Simulation summary

1. LaSc2S4I (space group P4/mmm): PBEsol average volume per atom 29.8 Å^3/atom
2. TiPt2Se3S3, 2D sheet: r2SCAN+D3(BJ) (remark: doubtful) valence band maximum below the vacuum level 5.85 eV
3. L12 Ni3Pt: PET-OMat-S (machine-learned potential) bulk modulus B0 207 GPa
4. indium gallium aluminum phosphide (InGa2Al3P6) (space group Pm), +1.5% (010) biaxial strain, out-of-plane dimension fixed: PBEsol+D3 calculated electronic band gap 1.38 eV
5. HfGe2SiO8 (space group Pm), (001) biaxial strain, ε = +1.6%: PBEsol longest Hf–X distance (X = first-shell neighbor) 2.108 angstrom, lattice strain perpendicular to the (001) planes -1.681 %
6. NbMoCN (space group P3m1): MACE-MPA-0 (machine-learned potential) formation enthalpy -0.42 eV atom⁻¹
7. sodium copper oxide (NaCuO) (space group P4/mmm): PBE (remark: doubtful) direction-averaged hole mass mh (harmonic mean) 1.952 m0
8. sodium scandium arsenide (Na3ScAs2) (space group Cmmm), under 4 GPa pressure: PW91 N(E) within ~0.2 eV of EF 0.322 states/eV per atom
9. cadmium tin bromide (CdSnBr4) (space group C2/m): rev-vdW-DF2 average volume per atom 31.7 Å^3/atom
10. CdMg4O5 (space group I-4m2), -0.8% biaxial strain in the (001) plane: PBEsol total energy per atom referenced to zero strain 0.431 meV per atom, mean in-plane normal stress in the tension-positive convention -0.635 GPa
11. SnSi4C5 (space group P3m1), +2% uniaxial strain along [1-100]: SevenNet-l3i5 (machine-learned potential) average volume per atom 11.7 Å^3/atom
12. RuIn3 intermetallic (space group P42/mnm), +1.5% axial strain in the [110] direction: HSE06@PBE calculated lowest direct band-gap energy E_dir 0.973 eV
13. LaBiAl2O6 (space group I-42m), -1.5% uniaxial strain along [001]: r²SCAN electron effective mass m* 0.31 m0
14. copper cobalt bismuth oxide (CuCo2BiO4) (space group C2/m), under 20 GPa pressure: LDA (remark: doubtful) N(E) within ~0.2 eV of EF 0.295 states/eV per atom
15. yttrium nickel boride (Y5Ni15B4) (space group P4/mmm): PBE net spin moment 0.00 Bohr magnetons per atom
16. Ge5SiN8 (space group Pm): PBE min. Ge–1NN distance 1.845 angstrom, longest Ge–X distance (X = first-shell neighbor) 1.896 angstrom